Computed values

| Formula | Symmetry | Functional | Result |
|---|---|---|---|
| La6RhIr | P-31c | DFT (r2SCAN) | Im ε_inter at ħω = 3 eV 8.9; Im ε_inter at ħω = 5 eV 5.8 |
| Mg3Ni5O8 | R-3m | r²SCAN+U | 3d orbital population per Ni atom (occupied states) 8.2; DOS-weighted average of E − E_VBM over occupied Ni 3d states -2.74 eV; 2p orbital population per O atom (occupied states) 5.4; DOS-weighted average of E − E_VBM over occupied O 2p states -3.03 eV |
| SrTiAsO | P63mc | DFT (r2SCAN) | net spin moment 0.25 μ_B/atom |
| rhombohedral sodium cadmium bromide NaCdBr3 | R-3, no. 148 | r²SCAN+rVV10 | valence-band separation E_v1 − E_v2 0.00 eV |